{"compound": "silver at the Σ11 (332)[11̄0] symmetric tilt boundary of body-centered cubic Mo", "system": "on a Mo site at a distance of 2.5 Å from the grain boundary plane, 1 solute atom per 0.93 nm² of boundary", "method": "DFT-r2SCAN", "remark": "this method missed its lab check", "energy of the segregated solute minus that of the solute on a substitutional site in bulk Mo [eV]": -0.81}